[r2SCAN meta-GGA] monoclinic Ag₃Pt₅ [C2/m]: D(E_F) = 0.86 per eV per atom